DFT results

formula; space group; case; method; result
cristobalite-type AlPO4; I-4; +0.75% uniaxial strain along [100]; PET-MAD-S 1.6 (machine-learned potential); "E(ε) − E(0) 0.174 meV per atom; uniaxial stress (tension positive) 0.490 GPa"
Al4GaInP6; No. 156; -2% biaxial strain in the (0001) plane; SevenNet-l3i5+D3(BJ) (machine-learned potential); "E(ε) − E(0) 9.329 meV per atom; direction-averaged in-plane stress σip (positive for tension) -3.668 GPa"
alpha-zinc pyrovanadate; -; -1.5% uniaxial strain along [001], other dimensions held; DFT (r2SCAN); "E(ε) − E(0) 1.445 meV per atom; uniaxial stress (tension positive) -2.335 GPa"
In6NP4As; R3; -2% biaxial strain in the (0001) plane; DFT (PBEsol); "E(ε) − E(0) 8.819 meV per atom; direction-averaged in-plane stress σip (positive for tension) -3.044 GPa"
stannite-type CdCu2SiTe4; -; +1% biaxial strain in the (001) plane; DFT (r2SCAN); "E(ε) − E(0) 1.122 meV per atom; direction-averaged in-plane stress σip (positive for tension) 0.633 GPa"
wurtzite zinc telluride; -; +1.12% shear strain between [1-100] and [11-20]; PET-OMat-S (machine-learned potential); "E(ε) − E(0) 0.204 meV per atom; shearing stress (τ) 0.209 GPa"
YSeI; No. 59; -1% biaxial strain in the (001) plane; DFT (LDA); "E(ε) − E(0) 1.791 meV per atom; direction-averaged in-plane stress σip (positive for tension) -0.879 GPa"
TiAu4; I4/m; +1.5% uniaxial strain along [100]; MACE-MPA-0 (machine-learned potential); "E(ε) − E(0) 0.944 meV per atom; uniaxial stress (tension positive) 1.159 GPa"
zincblende gallium nitride; No. 216; -3% uniaxial strain along [111]; MS-B86bl; "E(ε) − E(0) 12.62 meV per atom; uniaxial stress (tension positive) -11.48 GPa"
germanium disulfide; No. 122; +2.4% uniaxial strain along [110], other dimensions held; DFT (r2SCAN); "E(ε) − E(0) 1.152 meV per atom; uniaxial stress (tension positive) 0.798 GPa"
PdNa2C2; No. 164; -3.6% uniaxial strain along [0001], other dimensions held; DFT (PBEsol); "E(ε) − E(0) 31.51 meV per atom; uniaxial stress (tension positive) -16.65 GPa"
aluminum monoxycarbide; No. 166; +0.75% biaxial strain in the (10-10) plane; DFT (PBEsol); "E(ε) − E(0) 1.391 meV per atom; direction-averaged in-plane stress σip (positive for tension) 3.121 GPa"
Bi2CsF7; No. 65; +0.75% uniaxial strain along [001]; DFT (PBEsol); "E(ε) − E(0) 0.445 meV per atom; uniaxial stress (tension positive) 0.976 GPa"
MgZn2S3; P3m1; +1% biaxial strain in the (0001) plane, other dimensions held; DFT (LDA); "E(ε) − E(0) 2.310 meV per atom; direction-averaged in-plane stress σip (positive for tension) 1.836 GPa"
Cd2BeTe3; No. 156; -1.2% biaxial strain in the (0001) plane; DFT (r2SCAN); "E(ε) − E(0) 2.100 meV per atom; direction-averaged in-plane stress σip (positive for tension) -0.923 GPa"
beta-lead dioxide; -; +1.2% biaxial strain in the (100) plane; DFT (PBEsol); "E(ε) − E(0) 1.664 meV per atom; direction-averaged in-plane stress σip (positive for tension) 1.644 GPa"